formula & space group & system & lab value & functional & remark & result \\
\hline
Si9Ge3N16 & P1 & neutral Ge-on-Si antisite (site 4 of 9), 28-atom cell & - & DFT (PBEsol) & - & average outward displacement of the defect's nearest neighbors 0.079 angstrom; maximum host-atom displacement 0.092 angstrom \\
CoAl & C2/m & (001) surface, 15.5 Å film & - & DFT (r2SCAN) & doubtful & work function φ 4.50 eV \\
Fe3Ge & Pm-3m & (111) surface, 8.3 Å film & - & DFT (PBEsol) & - & work function φ 4.78 eV \\
NbMoS4 & P-6m2 & neutral S-on-Nb antisite, 24-atom cell, from the pure elements & - & PBE+D3(BJ) & - & E$_{f}$ 4.67 eV \\
Sn$_{3}$Ge$_{2}$Si & P3m1 & substitutional nitrogen on the silicon site (N$_\text{Si}$), 1 in 4 & - & LAK & doubtful: it includes the strain energy of another functional's geometry & ΔE$_{sub}$ 1.78 eV \\
Ga$_{4}$TeSe$_{3}$ & P3m1 & substitutional phosphorus on the selenium site (P$_\text{Se}$) (site 2 of 3), 1 in 12 & - & RPBE+D3 & doubtful: the moment doesn't fit the electron count, so bands are partly filled on this k-mesh & total magnetization of the cell 0.684 μB; max. atomic spin moment m$_{s}$ 0.042 μB \\
AlIn$_{2}$PAs$_{2}$ & Cm & - & - & PET-MAD-S 1.6 (machine-learned potential) & - & compression modulus 63 GPa \\
BiYSSe$_{2}$ & R3m & - & - & PET-OMat-S+D3(BJ) (machine-learned potential) & - & lowest optical phonon frequency at Γ (imaginary shown as negative) 51.97 cm⁻¹ \\
TaPO$_{5}$ & - & (100) slab, about 10 Å thick (on the ordered crystal's own axes) & - & HSE06@PBE & - & electron affinity χ 4.35 eV \\
In2ScAlO6 & R3 & - & - & DFT (PBEsol) & - & average electronic part of the relative permittivity 4.494; direction-averaged n(0) 2.120; optical birefringence (extraordinary minus ordinary) -0.080 \\
alpha-quartz SiO$_{2}$ & - & (0001) facet, 9.1 Å film & bulk SiO2 (quartz, P3121): band gap 9.0 eV (approximate) & PBE+D4 & - & calculated VBM–CBM gap 3.74 eV \\
GeSiN$_{2}$O & Cc & (010) facet, 11.4 Å film & - & HSE06@PBE & - & calculated direct band gap 3.758 eV \\